Simulation summary

r²SCAN on r²SCAN+rVV10 geometries predicts that a surface Al atom (bonded to 3 O and F, and to Cl of the adsorbate; 1.4 Å below the adsorbate-free surface's top heavy atom) beside intact adsorbed BCl3 on amorphous Al$_{2}$O$_{3}$ with 7.2 F atoms/nm² (surface concentration Γ = 0.90 nm⁻²) (remark: one small patch, and a learned potential made the glass; the surface is metastable, as it has a lower form; partly dissociated, with a bond stretched by over 18%; at best metastable, as a reacted form is lower; a bond of the surface opens) has a ground-state partial charge on Al from Bader analysis of 2.50 e and a Bader charge of Al with the core hole (hole charge included) of 2.90 e.